Calculated properties

parallel HfS<sub>2</sub>-on-ZrS<sub>2</sub> bilayer undergoing a sliding-induced stacking transition from AbC AbC to AbC BcA, stacking notation starts at the bottom, capitals mark anions, common in-plane lattice imposed on the layers
functional: rev-vdW-DF2
remark: not checked against measurements
τ<sub>max</sub> for interlayer sliding out of AbC AbC stacking: 489 MPa